Calculated properties

Ordered Sb-for-Si substitution (1 per 16 Si sites) in silicon [Fd-3m, no. 227] (cell formula Si15Sb, SG F-43m, charge 0, shear plane (111), shear direction [11-2], other σij = 0) was studied in DFT (r2SCAN), where its true shear stress (at 42% shear strain) equals 8.06 GPa, its true shear stress (at 44.2% shear strain) equals 8.19 GPa, its true shear stress (at 45.5% shear strain) equals 8.18 GPa, its true shear stress (at 47.2% shear strain) equals 7.89 GPa and its true shear stress (at 49% shear strain) equals 7.48 GPa. Ordered Mn-for-Al substitution (1 per 8 Al sites) in aluminum nitride [P6_3mc, no. 186] (WZ structure, P3m1 Al7MnN8 cell, charge state q = 0, (10-10)[-12-10] shear loading, other σij = 0) was studied in DFT (PBEsol), where its true shear stress (at 20% shear strain) equals 12.8 GPa, its true shear stress (at 21% shear strain) equals 12.7 GPa, its true shear stress (at 21.9% shear strain) equals 12.6 GPa, its true shear stress (at 22.8% shear strain) equals 12.1 GPa and its true shear stress (at 24.5% shear strain) equals 10.1 GPa.